Calculated properties

AlN: AlN with 1 B, 1 Sc and 1 H added, and 2 Al removed, in charge state −1, structure 7a395b was studied in r2SCAN, where its energy difference ΔE with respect to the starting configuration equals -1.95 eV.
Cu_(1−x)Zr_x (x = 0.105%) with 120 nm crystallites and Σ5(310) grain boundaries was studied in PBE, where its Ea of the host metal in the covered GB equals 1.36 eV and its energy change upon segregation ΔE_seg equals -1.80 eV.